* Si0.5Ge0.5(100), with OH on each dimer's Si and H on its Ge, on alternate sides of the row, reaction O-H* + HfCl4 → O-HfCl3* + HCl (first ligand exchange), 1.22 nm² supercell: ωB97M-V//r2SCAN+rVV10 (remark: r2SCAN+rVV10 missed its lab check on barriers; one random arrangement of the alloy) surface reaction barrier from the adsorbed reactant, E_act 0.90 eV, apparent activation energy (TS relative to the separated reactants) -0.43 eV, reverse activation barrier measured from the adsorbed final state 0.46 eV, overall reaction barrier, maximum energy rise from any state to a subsequent state, including product desorption 0.90 eV
* solid NiCl2 (R-3m), etch reaction NiCl2(s) + 2 CH3CN(g) → NiCl2(CH3CN)2(g): rev-vdW-DF2//r2SCAN+rVV10 (remark: only r2SCAN+rVV10 has a lab check's verdict; another spin state is close in energy) net reaction energy per atom removed 0.71 eV